First-principles data

According to r2SCAN+rVV10, the reaction H2(g) + Br* → H* + HBr(g) (exchange with a surface group; the two bonds swap partners) at a surface Si atom on Si(111)-Br surface (1.15 nm² cell) has a transition-state interatomic distance of the H–Si bond made in the reaction of 1.65 Å, a transition-state interatomic distance of the H–Br bond made in the reaction of 1.71 Å, a transition-state interatomic distance of the H–H bond broken in the reaction of 0.96 Å, a transition-state interatomic distance of the Si–Br bond broken in the reaction of 2.80 Å and a lower limit of the transition-state imaginary frequency of 710 cm^-1.